Task: estimate the DFT (PBEsol) result for CoTiLa2O6 (No. 225) (remark: doubtful).
Answer: heat of formation -2.88 eV/atom

Task: estimate the PET-OMat-S (machine-learned potential) result for Ti4MoN5 (P-6m2).
Answer: second-order elastic constant C44 152.4 GPa

Task: estimate the DFT-LDA result for FeSrBaH6 (No. 216).
Answer: directionally averaged hole effective mass (harmonic mean) 6.335 m_e

Q: What does DFT (PBEsol) give for K2SnCl6 (P21/c) (remark: doubtful)?
A: The directionally averaged hole effective mass (harmonic mean) is 2.753 m_e.

Task: estimate the PET-OMat-S (machine-learned potential) result for CuHgBa2O4 (No. 123) (biaxially strained by +1.6% in the (100) plane).
Answer: volume per atom 19.4 Å^3/atom

Q: What does DFT (PBE) give for Al2BiScO6 (No. 146) (-0.8% axial strain in the [1-100] direction)?
A: The electron effective mass m* is 0.64 m_e.

Q: What does DFT (PBE) give for Ge3SiO8 (No. 3) (+4.5% axial strain in the [100] direction)?
A: The lattice constant a is 4.503 Å, the b-axis lattice constant is 5.272 Å, the lattice constant c is 4.714 Å, the calculated density is 5.551 g/cm^3, the mean distance to the closest neighbouring atom is 1.851 Å and the minimum distance from Si to its nearest neighbors is 1.805 Å.

Q: What does WC give for Mg6STe5 (No. 8)?
A: The electron effective mass m* is 0.19 m_e.